DFT results

Calculations on the Re$_\text{Hf}$ defect in zircon-type HfSiO$_4$ with HSE06 (remark: the carriers may be the host's own; a charge may not be stable) yield a lower end of the stable charge-state range of -3 e. Calculations on the reaction N-H* + SnMe(NMe2)3 → N-SnMe(NMe2)2* + HNMe2 (first ligand exchange) on NH$_2$/NH-terminated β-Si$_3$N$_4$(0001) (6.0 and 6.0 nm⁻², respectively) (in-plane supercell area of 1.50 nm²) with r2SCAN+rVV10 yield a vacuum-referenced highest occupied level of the reacted slab once any volatile product has desorbed of -4.31 eV, a slab LUMO energy relative to vacuum after the reaction step (any gaseous product removed) of -0.72 eV and a net change over the step in the simulation cell's out-of-plane dipole (positive outwards, initial surface to final surface, any gas-phase product removed) of -0.06 e Å. With HSE06 on r2SCAN geometries, we obtain for an O atom (bonded to 2 In and 1 Ga at 1.83 to 2.16 Å) in amorphous phase of In-Ga-Zn-O with 1:1:2 cation stoichiometry (undefected host, quenched structure no. 8) (remark: such values missed their lab check; a learned potential made the glass) a ¹⁷O quadrupolar coupling constant C_Q of 4.98 MHz. Calculations on one impact of a neutral 50 eV Ar atom on WS$_2$ (monolayer) (perpendicular impact 0.1 Å from the topmost atom (S), trajectory 0.10 Å from S at the top and 1.73 Å from W at −1.6 Å relative to the top, substrate T = 0 K) with RPBE molecular dynamics (remark: not checked against measurements; one trajectory, not a mean) yield a max. Ar depth relative to the highest host atom (positive below, negative above) of -0.66 angstrom and a peak slab-atom recoil energy of 32.81 eV.